## Ag2I6Tc (space group R-3), two-dimensional structure, 2 monolayers
rVV10 results
cleaving energy: 0.38 J m-2

## Cd5Zn2S4Se3 (space group R3m), neutral Se vacancy (site 3 of 3), 42-atom cell
HSE06 results
theoretical largest energy gap near the Fermi level: 1.677 eV
theoretical energy of the lowest unoccupied state relative to the highest occupied state: 1.677 eV

## Al2C2CrTa3 (space group P3m1), neutral aluminum-on-tantalum antisite defect (site 3 of 3), 32-atom supercell
r2SCAN results
density of states N(E) averaged over approximately E_F ± 0.4 eV: 0.407 states/eV per atom

## Mg2O6ScW (space group R3)
HSE06 results
remark: doubtful: the cells may be in different spin or electronic states, so their differences needn't come from the stated change
density of states N(E) averaged over approximately E_F ± 0.4 eV: 0.427 states/eV per atom

## Ga3BP4 (space group Amm2), neutral P interstitial, 32-atom cell
r2SCAN results
total magnetic moment per cell: 0.936 μ_B
maximum spin magnetic moment on a single atom: 0.139 μ_B

## CrPt5 (space group Cmmm), (010) slab, d_slab = 17.5 Å
PBEsol results
specific surface energy: 1.99 J m-2

## Al4Ca (space group I4/mmm), (100) slab, d_slab = 6.4 Å
r²SCAN+D4 results
density of states N(E) averaged over approximately E_F ± 0.2 eV: 0.477 states/eV per atom

## Ag2GeHgS3Se (space group Cm), gallium substitutional on mercury, sublattice concentration 1/4
PET-MAD-S 1.6 (machine-learned potential) results
substitutional energy: -0.67 eV

## O4Sc2Y (space group Cmcm), neutral scandium-on-yttrium antisite defect, 42-atom supercell
HSEsol results
density of states N(E) averaged over approximately E_F ± 0.4 eV: 0.132 states/eV per atom

## PtSc6Se2 (space group P-62m), neutral platinum-on-scandium antisite defect (4-fold site), 27-atom supercell, referenced to the pure elements
PET-OMat-S (machine-learned potential) results
defect formation enthalpy ΔH_f: -0.88 eV

## Si (space group P21/m), neutral He interstitial, 36-atom cell
HSE06 results
maximum host-atom displacement Δr_max: 0.018 Å

## Al5Cu3Ir2 (space group C2/m)
v2-sregTM results
density of states N(E) averaged over approximately E_F ± 0.4 eV: 0.308 states/eV per atom

## AgAl2In3Se8 (space group P-4)
r2SCAN results
CBM effective mass: 0.19 m₀

## ordered GeS0.4Se0.4Te0.2 (space group Cm)
PBEsol results
cell volume per atom: 21.9 Å^3/atom

## GeLa6Te5 (space group C2/m)
r2SCAN results
cell volume per atom: 33.9 Å^3/atom

## Cu3Ni8 (space group C2/m), (100) slab, d_slab = 11.3 Å
r2SCAN results
density of states N(E) averaged over approximately E_F ± 0.2 eV: 1.065 states/eV per atom
spin polarisation near the Fermi level: -71.52 %
maximum spin magnetic moment on a single atom: 0.880 μ_B

## Mo5W4 (space group I4/mmm)
HSE06 results
density of states N(E) averaged over approximately E_F ± 0.2 eV: 0.384 states/eV per atom

## half-Heusler AsIrTi (space group F-43m), antimony substitutional on arsenic, sublattice concentration 1/16
HSE06 results
theoretical largest energy gap near the Fermi level: 1.572 eV
theoretical energy of the lowest unoccupied state relative to the highest occupied state: 1.572 eV

## ruthenium monosulfide, neutral ruthenium vacancy defect in a sheet, 36-atom supercell
HSE06 results
density of states N(E) averaged over approximately E_F ± 0.4 eV: 0.214 states/eV per atom

## GaIn5N5Sb (space group P3m1), neutral nitrogen vacancy defect (site 2 of 5), 36-atom supercell
PBEsol results
density of states N(E) averaged over approximately E_F ± 0.4 eV: 0.182 states/eV per atom

## platinum(II) sulfide (space group P42/mmc), sodium substitutional on platinum, sublattice concentration 1/16
r2SCAN results
theoretical largest energy gap near the Fermi level: 0.632 eV
theoretical energy of the lowest unoccupied state relative to the highest occupied state: 0.000 eV
experimental value: undoped PtS (tetragonal, B17, P42/mmc): optical gap = 0.8 eV (polycrystal)

## IrNi5 (space group P-62m), neutral Ni vacancy (next to 3 Ir and 9 Ni), 36-atom cell
r2SCAN results
density of states N(E) averaged over approximately E_F ± 0.4 eV: 1.141 states/eV per atom
spin polarisation near the Fermi level: -68.54 %
total magnetic moment per cell: 28.64 μ_B
maximum spin magnetic moment on a single atom: 0.961 μ_B

## ordered AlP0.4As0.6 (space group C2), (100) slab, d_slab = 8.8 Å
PBEsol results
ionization potential (IP): 4.85 eV

## Ge2HfSc2 (space group P4/mbm), (100) slab, d_slab = 14.2 Å
r2SCAN results
nearest-neighbor distance averaged over all atoms: 2.709 Å
z_max − z_min of the slab's atomic positions: 12.92 Å
separation of the closest pair of atoms: 2.545 Å

## Ag5Cu2 (space group C2/m)
PBEsol results
density of states N(E) averaged over approximately E_F ± 0.4 eV: 0.268 states/eV per atom

## CoIr2Ti4 (space group R-3m)
PBEsol+DMFT results
theoretical band gap E_g: 0.00 eV

## BaBrH5O3 (space group P4/nmm), nitrogen substitutional on oxygen (1-fold site), sublattice concentration 1/12
HISS results
remark: doubtful
theoretical largest energy gap near the Fermi level: 3.814 eV

## Ca2Cu3Ga (space group P63/mmc), (10-10) surface, 4.6 Å film
r2SCAN results
specific surface energy: 0.80 J m-2

## Ga4PtRu3 (space group R-3m), (10-10) slab, d_slab = 3.7 Å
PBEsol results
density of states N(E) averaged over approximately E_F ± 0.2 eV: 0.696 states/eV per atom

## CoNi3 (space group P4/mmm)
vdW-DF2 results
remark: doubtful: it includes the strain energy of another functional's geometry
ΔE_f: 0.10 eV atom⁻¹

## Al7As5P2 (space group I-4m2), neutral aluminum vacancy defect (site 1 of 4), 70-atom supercell
HSE06 results
theoretical largest energy gap near the Fermi level: 0.977 eV
theoretical energy of the lowest unoccupied state relative to the highest occupied state: 0.754 eV
total magnetic moment per cell: 3 μ_B
maximum spin magnetic moment on a single atom: 0.332 μ_B

## full-Heusler Co2SiTi, (110) slab, d_slab = 6.0 Å
PBEsol results
magnetic moment: 0.03 μB/atom